Computed values

Crystal  Symmetry  Case  Functional  Remark  Result
ferroelectric LiTaO<sub>3</sub>  -  (11-20) surface, t<sub>film</sub> = 7.8 Å  revPBE  doubtful: it includes the strain energy of another functional's geometry  surface formation energy 1.18 J/m²
NiCoSi<sub>4</sub>  R-3m  neutral cobalt vacancy, calculated in a cell of 24 atoms  LDA  -  density of electronic states g(E) within roughly 0.4 eV on either side of the Fermi level 0.273 states/eV per atom
BiTaN<sub>2</sub>S  P-6m2  lead dopant on a bismuth site, dopant: Pb, 16.7%  GGA-PBEsol  -  density of electronic states g(E) within roughly 0.4 eV on either side of the Fermi level 0.203 states/eV per atom
MgF2  Pa-3  (001) surface, 7.4 Å film  GGA-PBE  -  ionization energy 8.10 eV